First-principles data

Formula & Space group & Functional & Result & expt. \\
\hline
InGaAs$_{2}$ & P-42c & HSE06 & calculated E$_{g}$^dir 0.70 eV; calculated energy gap including spin-orbit interaction 0.59 eV & Ga0.5In0.5As (alloy): band gap 0.8 eV (polycrystal, 100 K, direct, n = 5e16 to 2.5e18 cm-3, photoconductivity); Ga0.5In0.5As (alloy, F-43m): band gap 0.72 eV (polycrystal, 300 K, direct, n = 5e16 to 2.5e18 cm-3, photoconductivity) \\
K3NaMg6Sn2O12 & C2/m & HSE06 & calculated E$_{g}$^dir 5.13 eV & - \\
spinel CuAl$_{5}$S$_{8}$ & - & HSE06 & calculated E$_{g}$^dir 2.50 eV & - \\
RbCdBr$_{3}$ & Pnma & r2SCAN+rVV10 & calculated E$_{g}$^dir 3.54 eV & - \\
scheelite-type PuGeO$_{4}$ & - & HSE06 & calculated E$_{g}$^dir 3.32 eV; calculated energy gap including spin-orbit interaction 3.19 eV & - \\
W$_{8}$Mo$_{5}$Te$_{26}$ & Ama2 & HSE06 & calculated E$_{g}$^dir 1.48 eV; calculated energy gap including spin-orbit interaction 1.17 eV & - \\
Al$_{2}$Se$_{3}$ & Cc & HSE06 & calculated E$_{g}$^dir 3.05 eV; calculated energy gap including spin-orbit interaction 3.01 eV & band gap 3.1 eV (α, monoclinic) \\
calcium-ferrite-type CaGa$_{2}$O$_{4}$ & - & HSE06 & calculated E$_{g}$^dir 5.19 eV; density ρ 5.63 g/cm³; decomposition energy (negative if stable) 43 meV atom⁻¹ & - \\
Se$_{3}$S & C2 & HSE06 & calculated E$_{g}$^dir 2.06 eV; calculated energy gap including spin-orbit interaction 1.84 eV & - \\
In$_{6}$WO$_{12}$ & R-3 & HSE06 & calculated E$_{g}$^dir 3.72 eV & - \\
columbite NiNb$_{2}$O$_{6}$ & - & r2SCAN & calculated E$_{g}$^dir 2.44 eV & band gap 2.2 eV (columbite-type orthorhombic) \\
Si2SeS3 & P21/c & HSE06 & calculated E$_{g}$^dir 4.00 eV; calculated energy gap including spin-orbit interaction 3.89 eV & - \\
BiAlO3 & R-3 & HSE06 & calculated E$_{g}$^dir 4.68 eV & - \\
Bi$_{4}$TeS$_{5}$ & P2/m & HSE06 & calculated E$_{g}$^dir 1.47 eV & - \\
Ca$_{2}$Sc$_{2}$O$_{5}$ & Pnma & HSE06 & calculated E$_{g}$^dir 5.34 eV & - \\
Sr$_{4}$(CN$_{2}$)N$_{2}$ & Pnma & HSE06 & calculated E$_{g}$^dir 2.32 eV; calculated energy gap including spin-orbit interaction 2.16 eV & - \\